Within PBEsol on r2SCAN+rVV10 geometries, a shorted capacitor of polar (Pca21) HfO2 (001) between B-ended ZrB2(0001) electrodes (8 cation planes thick, AlB2-type ZrB2 strained to fit the film, abrupt single-domain model, polarization counted from cubic fluorite) (remark: the same calculation in HSE06 missed its lab check) is found to have an n-type Schottky barrier with polarisation pointing towards the interface of 3.12 eV and a Φ_p (P pointing toward the interface) of 1.38 eV.

the aqueous cleavage of the Si-C bond of SiF3-C2H5 (a cluster model of a low-k film, as made or after a plasma) by F⁻ (3 further explicit waters, etchant at 1 mol/L, associative path) was studied in DLPNO-CCSD(T)/CBS//B3LYP-D4 plus ωB97M-V/SMD solvation (remark: this method missed its lab check; the change with temperature is unreliable), where its decadic logarithm of the Eyring–Polanyi rate per bond in s⁻¹ at 80 °C with etchant at 1 mol dm⁻³ equals -8.7.

Within r2SCAN, an O atom (bonded to 1 Ga and 2 Zn; 3.32 Å from the defect) at an O vacancy holding one H (charge -1; as H on metal; the missing O was bonded to 1 Ga and 3 Zn; nearest metals Ga at 1.8 Å, Zn at 2.6 Å, Zn at 2.6 Å, Zn at 2.7 Å and Ga at 2.8 Å) in non-crystalline Ga-Zn oxide of metal composition Ga:Zn = 1:1 (remark: not checked against measurements; a learned potential made the glass; metals trap two of the electrons; includes a lasting rearrangement of the glass; without the cell's charged background, about 0.2 eV higher per unit of positive charge; with the core hole its sign may differ) is found to have an initial-state contribution to the O 1s binding energy shift from the average over O atoms in the defect-free film of -0.16 eV and an initial-state oxygen 1s core-electron binding energy minus that of the same atom without the defect of 0.05 eV.

Within PBEsol on r2SCAN geometries, vacancy-assisted calcium migration in Al₃Ni₂ (P3̄m1) (on Al's site, paired with a vacancy of Al) (remark: not checked against measurements; the host rearranges differently round the pair and the lone vacancy) is found to have a solute–vacancy binding enthalpy at 0 K (positive when the pair is bound) of 2.25 eV.